Crystal & Space group & Functional & Remark & Computed absorption onset energy minus bandgap [eV] & Photon energy hν at the 10 per micron onset of direct absorption [eV] & 589 nm absorption coefficient due to k-conserving transitions [per μm] & η$_{max}$ of an ideal 0.5 μm thick solar cell (direct transitions only) [%] \\
\hline
monoclinic TlOsBr$_{6}$ & C2/c, monoclinic & r2SCAN+rVV10 shifted to the HSE06 gap & - & 0.13 & 1.42 & 27 & 30.1 \\
C10H10FNO3S & P-1 & r2SCAN+rVV10 shifted to the HSE06 gap & - & 0.01 & 4.14 & 0.00 & 11.0 \\
rhombohedral Sc$_{6}$ReO$_{12}$ & R$\bar{3}$, rhombohedral & r2SCAN shifted to the HSE06 gap & - & 0.04 & 4.06 & 0.016 & 7.1 \\
Ca2BiHfO6 (calcium bismuth hafnium oxide) & R3, #146 & r2SCAN shifted to the HSE06 gap & - & 0.10 & 1.21 & 0.00 & 12.6 \\
monoclinic K$_{3}$ZrSe$_{3}$ & C2/m, monoclinic & r2SCAN+rVV10 shifted to the HSE06 gap & - & 0.34 & 3.35 & 4.0 & 23.1 \\
hexagonal Na$_{3}$Ca$_{3}$AlP$_{4}$ & P6$_{3}$mc, hexagonal & r2SCAN shifted to the HSE06 gap & - & 0.33 & 3.06 & 0.65 & 15.9 \\
triclinic C$_{13}$H$_{10}$CrO$_{5}$S & P$\bar{1}$, triclinic & r2SCAN+rVV10 shifted to the HSE06 gap & - & 0.21 & 3.15 & 0.00 & 5.3 \\
rhombohedral Ni(SO$_{4}$)$_{2}$ & R3, rhombohedral & r2SCAN+U shifted to the HSE06 gap & - & 0.03 & 1.85 & 14 & 28.9 \\
tetragonal Sr$_{8}$As$_{5}$Cl & I$\bar{4}$, tetragonal & r2SCAN+rVV10 shifted to the HSE06 gap & - & 0.17 & 2.43 & 2.2 & 21.8 \\
monoclinic K$_{3}$Nd$_{2}$AcTe$_{6}$ & C2/m, monoclinic & r2SCAN+rVV10 shifted to the HSE06 gap & 4f levels left out & 0.62 & 2.86 & 0.00 & 6.6 \\
triclinic HfS$_{2}$Br$_{2}$ & P$\bar{1}$, triclinic & r2SCAN+rVV10 shifted to the HSE06 gap & - & 0.10 & 4.03 & 0.00 & 9.0 \\
TlAuVCl6 & P1 & r2SCAN+U+rVV10 shifted to the HSE06 gap & - & 0.14 & 1.86 & 8.8 & 24.4 \\
tetragonal Al$_{2}$GeSe & I$\bar{4}$2d, tetragonal & r2SCAN shifted to the HSE06 gap & - & 0.57 & 2.69 & 0.042 & 11.2 \\
triclinic C$_{7}$H$_{8}$Cl$_{3}$N$_{4}$ORe & P$\bar{1}$, triclinic & r2SCAN+rVV10 shifted to the HSE06 gap & - & 0.05 & 4.25 & 0.00 & 5.2 \\
monoclinic Cs$_{2}$Ce$_{2}$MgSe$_{6}$ & C2/m, monoclinic & r2SCAN+rVV10 shifted to the HSE06 gap & - & 0.13 & 2.27 & 0.28 & 18.6 \\
CeMgPN & R-3m & r2SCAN shifted to the HSE06 gap & - & 0.18 & 2.10 & 10 & 23.0 \\
triclinic Ba$_{4}$ZnPu$_{3}$O$_{12}$ & P$\bar{1}$, triclinic & r2SCAN shifted to the HSE06 gap & - & 0.00 & 2.93 & 0.00 & 9.4 \\
Rb2HgBrCl3 & Immm & r2SCAN+rVV10 shifted to the HSE06 gap & - & 1.50 & 3.80 & 0.00 & 0.4 \\
Tl2NiPu3O12 & C2/m & r2SCAN shifted to the HSE06 gap & - & 0.01 & 2.55 & 0.00 & 18.9 \\
monoclinic CuCrZrS$_{4}$ & P2/m, monoclinic & r2SCAN shifted to the HSE06 gap & - & 0.00 & 1.53 & 27 & 24.9 \\
kesterite Cu2ZnGeS4 & - & r2SCAN shifted to the HSE06 gap & - & 0.08 & 2.64 & 2.9 & 22.4 \\
orthorhombic FeWO$_{4}$ & Pbcn, orthorhombic & r2SCAN+U shifted to the HSE06 gap & - & 0.06 & 3.47 & 1.8 & 16.1 \\
rhombohedral CsCePo$_{2}$ & R$\bar{3}$m, rhombohedral & r2SCAN+rVV10 shifted to the HSE06 gap & - & 0.89 & 3.27 & 0.24 & 8.1 \\
tetragonal NaCd$_{2}$InTe$_{4}$ & I$\bar{4}$2m, tetragonal & r2SCAN+rVV10 shifted to the HSE06 gap & - & 0.11 & 2.75 & 3.7 & 24.5 \\
orthorhombic CaCuPu$_{2}$O$_{8}$ & Cmmm, orthorhombic & r2SCAN shifted to the HSE06 gap & - & 0.01 & 2.53 & 0.00 & 17.5 \\
triclinic C$_{36}$H$_{34}$N$_{4}$O$_{4}$ & P$\bar{1}$, triclinic & r2SCAN+rVV10 shifted to the HSE06 gap & - & 0.07 & 2.14 & 0.00 & 10.5 \\
rhombohedral Mg$_{2}$GaCr$_{3}$S$_{8}$ & R$\bar{3}$m, rhombohedral & r2SCAN shifted to the HSE06 gap & - & 0.31 & 2.81 & 0.00 & 10.6 \\
triclinic Co$_{2}$Fe$_{3}$P$_{6}$TeO$_{24}$ & P1, triclinic & r2SCAN+U shifted to the HSE06 gap & - & 1.00 & 3.02 & 0.00 & 7.7 \\
hexagonal W$_{3}$MoTe$_{2}$Se$_{6}$ & P$\bar{6}$m2, hexagonal & r2SCAN shifted to the HSE06 gap+SOC & - & 0.69 & 1.86 & 16 & 12.4 \\
orthorhombic TlMnAuS$_{2}$ & Cmme, orthorhombic & r2SCAN shifted to the HSE06 gap & - & 0.10 & 2.34 & 5.5 & 27.7 \\
monoclinic Rb$_{2}$TbBiSe$_{4}$ & P2/m, monoclinic & r2SCAN+rVV10 shifted to the HSE06 gap & 4f levels left out & 0.30 & 3.19 & 0.00 & 8.1 \\
Rb3BiCd2O6 & C2/m & r2SCAN shifted to the HSE06 gap & - & 0.60 & 3.62 & 0.00 & 4.5 \\